Simulation summary

formula & symmetry & system & method & result \\
\hline
BaGa2Se4 & Cccm, #66 & N_Se, Wyckoff position 8l (0.24, 0.91, 0) & r2SCAN+rVV10 with HSE06 band edges & transition level above valence band (+1/0) 0.10 eV; transition level below conduction band (+1/0) 2.71 eV; transition level above valence band (0/-1) 0.89 eV; transition level below conduction band (0/-1) 1.92 eV \\
BaGeSiS4 & P2_1/m, #11 & F_S, 4f site at (0.29, 0.5, 0.59) & DFT-HSE06 & transition level above valence band (+1/-1) 2.10 eV; transition level below conduction band (+1/-1) 1.29 eV \\